First-principles data

When face-centered cubic tantalum is calculated with RPA@r2SCAN, the energy relative to the Cccm structure is 124.7 meV/atom.